Simulation summary

Within r²SCAN+rVV10, In2GaAlP4 (I-4) is found to have a magnetization M of 0.00 μ_B/atom. Fe2GaAlB2 (Pmm2) was studied in DFT (r2SCAN) (remark: the magnetic order is undecided), where its magnetization M equals 0.44 μ_B/atom.